Calculated properties

amorphous SiO2 film surface with an areal OH density of 4.1/nm², reaction [C2F3O2]* + Mo(CO)6 → [C2F3O2]Mo(CO)5* + CO at a full inhibitor layer of CF3COOH (bound by CF3COOH + OH* → C2O2F3* + H2O; 3.4 per nm²), less one molecule per cell,, cell footprint 1.45 nm², gas pressure set to 10 Pa
functional: transition-state theory on ωB97M-V//r2SCAN+rVV10
remark: not checked against measurements; an unconfirmed saddle; one patch of a glass that a learned potential made; the slab has a lower form; with estimated vibrations
log10 of the rate constant of the reaction from the adsorbed state in s⁻¹ (250 °C): -1.1